{"formula": "In4IrRh3", "sg": "Im-3m", "xc": "r2SCAN+rVV10", "magnetic moment [μ_B/atom]": 0.0}
{"formula": "BaIrZn", "sg": "P4/nmm", "xc": "r2SCAN meta-GGA", "magnetic moment [μ_B/atom]": 0.0}
{"formula": "Sn8PdZn15O32", "sg": "P-1", "xc": "r2SCANh", "magnetic moment [μ_B/atom]": 0.0}
{"formula": "NaCl-type CsBr", "xc": "r2SCAN+rVV10", "magnetic moment [μ_B/atom]": 0.0}
{"formula": "Ir3Bi3O11", "sg": "Pn-3", "xc": "r2SCAN meta-GGA", "remark": "the magnetic order is undecided", "magnetic moment [μ_B/atom]": 0.0}
{"formula": "Al14GaIn2Sb17", "sg": "Cm", "xc": "r2SCAN+rVV10", "magnetic moment [μ_B/atom]": 0.0}
{"formula": "Zr11C8", "sg": "P2/m", "xc": "r2SCAN meta-GGA", "remark": "the magnetic order is undecided", "magnetic moment [μ_B/atom]": 0.1}
{"formula": "KB5C", "sg": "P31", "xc": "r2SCAN+rVV10", "magnetic moment [μ_B/atom]": 0.0}
{"formula": "Hf4U2NaP7", "sg": "P-6m2", "xc": "r2SCAN meta-GGA", "remark": "the magnetic order is undecided", "magnetic moment [μ_B/atom]": 0.0}
{"formula": "Ba8Ca8Mg7SiP16", "sg": "Pm", "xc": "LAK", "remark": "the magnetic order is undecided", "magnetic moment [μ_B/atom]": 0.0}
{"formula": "Pt5Si4", "sg": "I4/m", "xc": "r2SCAN meta-GGA", "magnetic moment [μ_B/atom]": 0.0}
{"formula": "NiLa2BaO5", "sg": "P4/nmm", "xc": "r2SCAN+U", "magnetic moment [μ_B/atom]": 0.0}
{"formula": "NbCsO3", "sg": "P4mm", "xc": "r2SCAN+rVV10", "magnetic moment [μ_B/atom]": 0.0}
{"formula": "Ti2Cu3LiO6", "sg": "C2/m", "xc": "vdW-DF-cx", "magnetic moment [μ_B/atom]": 0.0}
{"formula": "Zn4Be6Ge3Si7N20", "sg": "P21", "xc": "HSE06 hybrid DFT", "magnetic moment [μ_B/atom]": 0.0}
{"formula": "Be2Zr2Sb", "sg": "R-3m", "xc": "r2SCAN meta-GGA", "magnetic moment [μ_B/atom]": 0.0}
{"formula": "In2HgSe4", "sg": "Fd-3m", "xc": "r2SCAN+rVV10", "magnetic moment [μ_B/atom]": 0.0}
{"formula": "In2Ba2Te3", "sg": "R-3m", "xc": "r2SCAN+rVV10", "magnetic moment [μ_B/atom]": 0.0}
{"formula": "SiPSe", "sg": "C2", "xc": "rev-vdW-DF2", "magnetic moment [μ_B/atom]": 0.0}
{"formula": "Mo6Ga2NaN9", "sg": "P-6", "xc": "r2SCAN meta-GGA", "magnetic moment [μ_B/atom]": 0.0}
{"formula": "Ca2YTh3Sb6", "sg": "C2/m", "xc": "r2SCAN meta-GGA", "magnetic moment [μ_B/atom]": 0.0}
{"formula": "cubic perovskite SnSrO3", "xc": "r2SCANh", "magnetic moment [μ_B/atom]": 0.0}
{"formula": "Bi6Ba6ICl29", "sg": "C2", "xc": "HSEsol", "magnetic moment [μ_B/atom]": 0.0}
{"formula": "Ga9Ba11C60", "sg": "Amm2", "xc": "r2SCAN+rVV10", "magnetic moment [μ_B/atom]": 0.0}